Computed values

[BEEF-vdW] tetragonal Zn₅Pd₄Zr (P4/mmm), (110) facet, 6.5 Å thick (remark: doubtful: it includes the strain energy of another functional's geometry): γ_surf = 1.2 J/m^2
[DFT (PBEsol)] VNi3 (Pmmn), (100) surface, 6.1 Å film: γ_surf = 2.5 J/m^2